{"formula": "gas-phase Cp protonolysis CpTa(CO)4 + HI → TaI(CO)4 + CpH", "xc": "PW6B95-D3(BJ)//ωB97X-D3(BJ)", "remark": "the same calculation in ωB97M-V missed its lab check on transition metals' reaction enthalpies", "reaction enthalpy at 298 K [kJ/mol]": 99.6}
{"formula": "gas-phase insertion reaction of SiCl2 with Sn(CH3)4 giving Sn(SiCl2CH3)(CH3)3", "xc": "PBE0-D3(BJ)//ωB97X-D3(BJ)", "reaction enthalpy at 298 K [kJ/mol]": -209.5}
{"formula": "gas-phase reaction Ru(C2H5)Cp(CO)2 + C6H5OH → Ru(OC6H5)Cp(CO)2 + C2H6", "case": "second reactant: a molecular model of a phenolic hydroxyl; surface modeled: an oxidised carbon mask, or a resist", "xc": "PW6B95-D3(BJ)//ωB97X-D3(BJ)", "remark": "not checked against measurements", "reaction enthalpy at 298 K [kJ/mol]": -15.8}
{"formula": "the gas-phase addition CrO2Cl2 + HI → CrO(OH)Cl2I", "xc": "PBE0-D3(BJ)//ωB97X-D3(BJ)", "remark": "not checked against measurements; hybrids probably favor this open-shell state too much", "reaction enthalpy at 298 K [kJ/mol]": -50.5}
{"formula": "gas-phase reaction ScCl3 + CH3CH2OH → Sc(CH3CH2O)Cl2 + HCl", "xc": "ωB97M-V//ωB97X-D3(BJ)", "remark": "this method missed its lab check on transition metals' reaction enthalpies", "reaction enthalpy at 298 K [kJ/mol]": 8.1, "Gibbs energy of reaction at 100 °C and 1 bar [kJ/mol]": 7.7, "Gibbs energy of reaction at 200 °C and 1 bar [kJ/mol]": 8.1, "Gibbs energy of reaction at 300 °C and 1 bar [kJ/mol]": 8.6, "Gibbs energy of reaction at 400 °C and 1 bar [kJ/mol]": 9.0}
{"formula": "gas-phase reaction Ti(OH)F3 + H2O → Ti(OH)2F2 + HF", "xc": "PW6B95-D3(BJ)//ωB97X-D3(BJ)", "remark": "the same calculation in ωB97M-V missed its lab check on transition metals' reaction enthalpies", "reaction enthalpy at 298 K [kJ/mol]": 42.3}
{"formula": "the gas-phase silylation ScCp2Cl + Si2H6 → Sc(SiH3)Cp2 + SiH3Cl", "xc": "r2SCAN-D4//ωB97X-D3(BJ)", "remark": "not checked against measurements", "reaction enthalpy at 298 K [kJ/mol]": 115.3}
{"formula": "RuOF4 + SiH2Cl2 → RuO(SiHCl2)F3 + HF (silylation, gas phase)", "xc": "ωB97M-V//ωB97X-D3(BJ)", "remark": "not checked against measurements; a species has a lower, rearranged form", "reaction enthalpy at 298 K [kJ/mol]": -107.7, "Gibbs energy of reaction at 100 °C and 1 bar [kJ/mol]": -106.0, "Gibbs energy of reaction at 200 °C and 1 bar [kJ/mol]": -104.9, "Gibbs energy of reaction at 300 °C and 1 bar [kJ/mol]": -103.9, "Gibbs energy of reaction at 400 °C and 1 bar [kJ/mol]": -102.9}
{"formula": "the gas-phase ligand exchange Rh(EtCp)(chd) + AlH3 → RhH(chd) + AlH2(EtCp)", "case": "chd: 1,3-cyclohexadiene", "xc": "r2SCAN-D4//ωB97X-D3(BJ)", "remark": "not checked against measurements", "reaction enthalpy at 298 K [kJ/mol]": 148.7}
{"formula": "the gas-phase abstraction Cu(P(CH3)3)(acac) + NH2 → Cu(CH3C(O)CHC(CH2)O)(P(CH3)3) + NH3", "case": "acac: acetylacetonate", "xc": "ωB97M-V//ωB97X-D3(BJ)", "remark": "this method missed its lab check on transition metals' reaction enthalpies", "reaction enthalpy at 298 K [kJ/mol]": -50.9, "Gibbs energy of reaction at 100 °C and 1 bar [kJ/mol]": -51.0, "Gibbs energy of reaction at 200 °C and 1 bar [kJ/mol]": -51.4, "Gibbs energy of reaction at 300 °C and 1 bar [kJ/mol]": -51.8, "Gibbs energy of reaction at 400 °C and 1 bar [kJ/mol]": -52.3}
{"formula": "the gas-phase protolysis Rh(C2H4)2(acac) + N2H4 → Rh(NH2NH)(C2H4)2 + Hacac", "case": "Hacac: acetylacetone (enol), acac: acetylacetonate", "xc": "PW6B95-D3(BJ)//ωB97X-D3(BJ)", "remark": "the same calculation in ωB97M-V missed its lab check on transition metals' reaction enthalpies", "reaction enthalpy at 298 K [kJ/mol]": 90.4}
{"formula": "gas-phase reaction Zr(NH2)Cl3 + NH3 → Zr(NH2)2Cl2 + HCl", "xc": "PW6B95-D3(BJ)//ωB97X-D3(BJ)", "remark": "the same calculation in ωB97M-V missed its lab check on transition metals' reaction enthalpies", "reaction enthalpy at 298 K [kJ/mol]": 87.2}
{"formula": "the gas-phase ligand exchange InF3 + SnCl4 → InClF2 + SnCl3F", "xc": "ωB97M-V//ωB97X-D3(BJ)", "remark": "not checked against measurements", "reaction enthalpy at 298 K [kJ/mol]": -30.2, "Gibbs energy of reaction at 100 °C and 1 bar [kJ/mol]": -37.9, "Gibbs energy of reaction at 200 °C and 1 bar [kJ/mol]": -40.0, "Gibbs energy of reaction at 300 °C and 1 bar [kJ/mol]": -42.1, "Gibbs energy of reaction at 400 °C and 1 bar [kJ/mol]": -44.3}
{"formula": "homogeneous gas reaction in which Ti(CH3)Cl3 and AlH(CH3)2 swap ligands to yield TiHCl3 and Al(CH3)3", "xc": "CCSD(T)//ωB97X-D3(BJ)", "remark": "not checked against measurements", "reaction enthalpy at 298 K [kJ/mol]": 18.1}
{"formula": "gas-phase reaction Ru(OH)2Cl2 + H2O → Ru(OH)3Cl + HCl", "xc": "PW6B95-D3(BJ)//ωB97X-D3(BJ)", "remark": "the same calculation in ωB97M-V missed its lab check on transition metals' reaction enthalpies", "reaction enthalpy at 298 K [kJ/mol]": 19.5}
{"formula": "gas-phase addition MoO2(acac)2 + BCl3 → MoO(BCl2O)(acac)2Cl", "case": "acac: acetylacetonate", "xc": "r2SCAN-D4//ωB97X-D3(BJ)", "remark": "not checked against measurements", "reaction enthalpy at 298 K [kJ/mol]": -38.0}